First-principles data

compound & system & theory & remark & calculated centroid of the majority-spin Ta d-derived in-gap level, measured from the valence band maximum [eV] & calculated lower band edge of the majority-channel Ta d gap level with respect to the VBM [eV] & calculated top of the majority-spin Ta d impurity band in the band gap, measured from the valence band maximum [eV] & occupation of the in-gap Ta d level in the majority-spin channel [%] & Ta weight of the majority-spin Ta d level in the band gap [%] \\
\hline
rutile GeO$_{2}$:Ta (P42/mnm) with Ta_Ge on 6.25% of Ge sites, 2.2×10²¹ cm⁻³ & without spin-orbit coupling, periodic arrangement of neutral dopant atoms, undoped bulk r2SCAN cell dimensions & LAK on r2SCAN geometries & not checked against measurements & 3.13 & 3.01 & 3.21 & 99 & 77 \\